{"formula": "Rh5Zn(101) surface", "sg": "#123", "case": "t_film = 7.8 Å", "xc": "HSE12s", "calculated band gap [eV]": 0.0}
{"formula": "Zr4N3", "sg": "P-1", "case": "C substituting for N (site 1 of 2), 1 in 12", "xc": "r2SCAN+D3(BJ)-ATM", "density of states within about 0.4 eV of the Fermi level [states/eV per atom]": 0.355}
{"formula": "Sc2TeSe", "sg": "#160", "case": "substitutional S impurity at the Te site, on 1 of 7 sublattice sites", "xc": "SevenNet-l3i5 (machine-learned potential)", "substitution energy [eV]": -1.0}
{"formula": "CaPd2Ga3", "sg": "P6/mmm", "case": "Ta substituting for Ca, 1 in 6", "xc": "HSE06", "substitution energy [eV]": 2.6}
{"formula": "In7Sn3", "sg": "#186", "case": "substitutional Cd impurity at the In site (6-fold site), on 1 of 28 sublattice sites", "xc": "PBEsol", "lattice constant a [Å]": 10.23, "lattice constant c [Å]": 5.875, "mean distance from the doped site to its 6 nearest neighbours [Å]": 2.956, "change in volume per atom [%]": -0.448}
{"formula": "HfVGa", "sg": "#74", "case": "substitutional Ti impurity at the vanadium site, on 1 of 12 sublattice sites", "xc": "r2SCAN", "substitution energy [eV]": 0.0}
{"formula": "SnInS2Br", "sg": "#11", "case": "freestanding sheet, 2 monolayers", "xc": "HSE06", "electron affinity [eV]": 4.4}
{"formula": "CuNi2GeO6", "sg": "#146", "case": "neutral vacancy on the Ni sublattice (site 1 of 2), supercell of 40 atoms", "xc": "AM05", "density of states within about 0.4 eV of the Fermi level [states/eV per atom]": 0.556, "largest spin moment on one atom [μB]": 1.256}
{"formula": "TiCoNi2Al4", "sg": "#123", "case": "substitutional Mg impurity at the Ti site, on 1 of 4 sublattice sites", "xc": "HSE06", "substitution energy [eV]": 1.1}
{"formula": "Ba4As", "sg": "#221", "xc": "r2SCAN", "formation energy [eV per atom]": -0.6}
{"formula": "Zr2NiAl8", "sg": "#123", "case": "neutral Zr-on-Al antisite (site 2 of 3), supercell of 44 atoms", "xc": "r2SCAN", "mean outward shift of the defect site's first shell of neighbours [Å]": 0.012, "largest shift of a host atom [Å]": 0.100}
{"formula": "Mn2TiCrTe6", "sg": "#146", "case": "substitutional Bi impurity at the Mn site (next to 6 Te and 1 Ti), on 1 of 8 sublattice sites", "xc": "PBEsol", "density of states within about 0.4 eV of the Fermi level [states/eV per atom]": 0.652, "spin polarisation near the Fermi level [%]": 4.07, "net spin moment of the cell [μB]": 6.842, "largest spin moment on one atom [μB]": 3.521}
{"formula": "Ca2MnBr6", "sg": "C2/m", "case": "sheet, 1 layer", "xc": "PBEsol+SOC", "calculated band gap [eV]": 1.9}
{"formula": "SrPtGa", "sg": "P-6m2", "case": "neutral N interstitial, 24-atom cell, from the pure elements", "xc": "SevenNet-0 (machine-learned potential)", "formation energy [eV]": 0.0}
{"formula": "HfAgGe2(100) surface", "sg": "#129", "case": "t_film = 5.8 Å", "xc": "rev-vdW-DF2", "density of states within about 0.2 eV of the Fermi level [states/eV per atom]": 0.566}
{"formula": "Ta2CrSe6", "sg": "C2/m", "case": "sheet, 2 layers", "xc": "MGGAC", "density of states within about 0.2 eV of the Fermi level [states/eV per atom]": 0.291, "spin polarisation near the Fermi level [%]": -46.62, "largest spin moment on one atom [μB]": 2.947}
{"formula": "Fe3PtNi2", "sg": "P4/mmm", "case": "(110) surface, 3.6 Å film", "xc": "HSEsol", "net magnetic moment [μB per atom]": 2.0}
{"formula": "V3W3Mo2(010) surface", "sg": "#71", "case": "t_film = 8.7 Å", "xc": "PBEsol", "surface energy [J/m²]": 3.2}
{"formula": "Ti3W3Al2C4", "sg": "P3m1", "xc": "PBEsol", "density of states within about 0.4 eV of the Fermi level [states/eV per atom]": 0.450, "shear modulus (Hill average) [GPa]": 138.2, "Young's modulus (Hill average) [GPa]": 341.1, "elastic constant C11 [GPa]": 399.4, "elastic constant C12 [GPa]": 121.0, "elastic constant C13 [GPa]": 131.8}
{"formula": "half-Heusler ScNiSb(110) surface", "case": "t_film = 6.4 Å", "xc": "PBEsol", "work function [eV]": 4.1}
{"formula": "Ta2Ni3", "sg": "#129", "xc": "HSEsol", "density of states within about 0.2 eV of the Fermi level [states/eV per atom]": 0.329}
{"formula": "TaNb5AsP5", "sg": "#1", "case": "neutral native P interstitial, supercell of 48 atoms", "xc": "HSE06", "calculated gap between filled and empty levels [eV]": 0.000}
{"formula": "Ti3Mo2Pt", "sg": "#123", "xc": "HISS", "calculated band gap [eV]": 0.0}
{"formula": "PbCdSnSe3", "sg": "#5", "xc": "LDA", "volume [Å³ per atom]": 25}
{"formula": "WTi2SiC4", "sg": "#156", "case": "substitutional Ta impurity at the W site, on 1 of 4 sublattice sites", "xc": "HSE06", "substitution energy [eV]": -1.7}
{"formula": "ScHfRhCo", "sg": "F-43m", "case": "(110) surface, 8.9 Å film", "xc": "optB86b-vdW", "density of states within about 0.2 eV of the Fermi level [states/eV per atom]": 0.701, "largest spin moment on one atom [μB]": 0.006}
{"formula": "high-pressure delta-vanadium(V) oxide", "case": "substitutional C impurity at the O site (site 1 of 3), 5% C-doped", "xc": "PBEsol+DMFT", "largest lasting moment of a d shell in the paramagnet [μB]": 0.216, "largest instantaneous moment of a d shell [μB]": 1.527}
{"formula": "MoCuAl4", "sg": "#123", "case": "substitutional Cr impurity at the Mo site, on 1 of 4 sublattice sites", "xc": "optB88-vdW", "remark": "doubtful: it includes the strain energy of another functional's geometry", "substitution energy [eV]": 0.4}
{"formula": "Cd5S2Te3", "sg": "#44", "xc": "PBEsol", "volume [Å³ per atom]": 30}
{"formula": "RhPt3Sb8(0001) surface", "sg": "#148", "case": "t_film = 3.7 Å", "xc": "PBEsol", "density of states within about 0.2 eV of the Fermi level [states/eV per atom]": 0.416}
{"formula": "Ru2Rh(10-11) surface", "sg": "#164", "case": "t_film = 9.2 Å", "xc": "HSE06", "remark": "doubtful: it includes the strain energy of another functional's geometry", "surface energy [J/m²]": 3.1}
{"formula": "WMo2Si6", "sg": "Fmmm", "case": "(001) surface, 20.3 Å film", "xc": "r2SCAN", "mean distance to the nearest neighbour [Å]": 2.562, "distance between the film's outermost nuclei [Å]": 18.12, "shortest distance between two atoms [Å]": 2.502}